DFT results

Formula & Symmetry & Case & Functional & Remark & Electron affinity [eV] & experimental value \\
\hline
(11$\bar{2}$0) LaZrSbO$_{6}$ surface & P312, No. 149 & 8.1 Å film & HSE12s & - & 3.44 & - \\
(010) CaO$_{2}$ surface & C2/c, No. 15 & 5.3 Å film & WC & - & 0.89 & - \\
(010) Ag$_{2}$GeS$_{3}$ surface & Cc, No. 9 & 12.1 Å film & PBEsol & - & 4.79 & - \\
MgSn$_{4}$ZnO$_{6}$ & - & point defect Mg$_\text{Sn}^{0}$ (site 3 of 4) in a sheet, 36-atom cell & LDA & doubtful & 2.50 & - \\
(100) MgBeSn$_{2}$As$_{4}$ surface & I$\bar{4}$, No. 82 & 5.8 Å film & HISS & - & 4.06 & - \\
(110) RbAuC$_{2}$ surface & P4/mmm, No. 123 & 9.5 Å film & HSE12+SOC & - & 2.30 & - \\
(110) CsAu$_{2}$P surface & Cmcm, No. 63 & 8.7 Å film & r2SCAN & - & 2.70 & - \\
Mg2PbS3 & P-3m1 & (11-20) surface, 3.8 Å film & WC & - & 3.18 & - \\
SnPt$_{2}$Se$_{6}$ & P$\bar{3}$1m, No. 162 & freestanding sheet, 1 layer & r2SCAN+D3(BJ) & - & 4.28 & - \\
LuH2O2Cl & P21/m & (010) surface, 5.2 Å film & HSE12 & - & 2.37 & - \\
(11$\bar{2}$0) HgGa$_{4}$As$_{4}$S surface & R3m, No. 160 & 4.0 Å film & HLE17 & doubtful: the cells may differ in a second way, such as a distortion that only some of them made, so their differences needn't come from the stated change & 4.50 & - \\
Ge2Bi2Se5 & P-3m1 & sheet, 2 layers & MS0 & - & 4.74 & - \\
(001) BiGaO$_{3}$ surface & Pcca, No. 54 & 9.9 Å film & vdW-DF & - & 2.57 & - \\
(100) alpha-LiNbWO$_{6}$ surface & - & 9.4 Å film & PBEsol & - & 4.69 & - \\
(100) NaBGeO$_{4}$ surface & I$\bar{4}$, No. 82 & 12.1 Å film & PBEsol & - & 4.33 & - \\
(110) cubic CsK$_{2}$Sb surface & - & 9.1 Å film & LAK & - & 2.48 & CsK2Sb (Fm-3m): electron affinity = 1.1 eV \\
(11$\bar{2}$0) InAsF$_{6}$ surface & R$\bar{3}$, No. 148 & 11.4 Å film & HISS+SOC & - & 3.24 & - \\
InGaSeTe & - & point defect Pb$_\text{In}$ in a sheet, 1 in 9 & HISS & doubtful & 4.34 & - \\
(11$\bar{2}$0) In$_{2}$AlNAs$_{2}$ surface & P3m1, No. 156 & 5.9 Å film & PBEsol & - & 4.54 & - \\
(11$\bar{2}$0) MgHg$_{3}$S$_{3}$Se surface & R3m, No. 160 & 10.4 Å film & r2SCAN & - & 4.67 & - \\
LiBiF4 & I41/a & (101) surface, 4.8 Å film & r2SCAN & - & 1.67 & - \\
(100) RuNbO$_{4}$ surface & P$\bar{4}$2$_{1}$m, No. 113 & 9.6 Å film & SCAN+rVV10 & - & 6.40 & - \\
Rb2NaLaF6 & I4/m & (100) surface, 9.5 Å film & HISS & - & 1.22 & - \\
FeBi2F8 & C2/m & (100) surface, 9.3 Å film & HSE06 & - & 2.56 & - \\
Rb2AgCoCl6 & P-3m1 & (10-10) surface, 5.9 Å film & PBEsol & - & 3.96 & - \\
(100) Fr$_{2}$PoCl$_{4}$Br$_{2}$ surface & I4/mmm, No. 139 & 7.7 Å film & HSE06 & - & 3.26 & - \\
AcAt$_{3}$ & - & film, in (0001) orientation,, about 12 Å thick, with Cl for the outermost At & sX-LDA & - & 2.91 & - \\
(110) TiVO$_{4}$ surface & C222$_{1}$, No. 20 & 9.2 Å film & HSE06 & doubtful: the cells may differ in a second way, such as a distortion that only some of them made, so their differences needn't come from the stated change & 4.23 & - \\
(11$\bar{2}$0) LiCl surface & P6$_{3}$/mmc, No. 194 & 10.6 Å film & HSE06 & - & 1.47 & - \\
(11$\bar{2}$0) Na$_{2}$ZrTeO$_{6}$ surface & R$\bar{3}$, No. 148 & 5.5 Å film & sX-LDA & - & 3.36 & - \\
Mg$_{2}$CoBr$_{6}$ & P$\bar{3}$1m, No. 162 & freestanding sheet, 2 layers & vdW-DF2 & - & 5.76 & - \\
(11$\bar{2}$0) ScPbIO$_{6}$ surface & P312, No. 149 & 10.7 Å film & PBEsol & - & 5.20 & - \\